Simulation summary

crystal  space group  system  theory  result
tetragonal Bi2O2Se  I4/mmm, No. 139  +0.75% biaxial strain parallel to (001)  PET-OMAD-S (machine-learned potential)  E_strain 1.652 meV atom⁻¹; average in-plane stress (tensile positive) 2.014 GPa
cubic Na2O  Fm-3m, No. 225  uniaxial ε_[001] = -3%, ε⊥ = 0  optB88-vdW  E_strain 4.653 meV atom⁻¹; uniaxial normal stress (compression negative) -3.401 GPa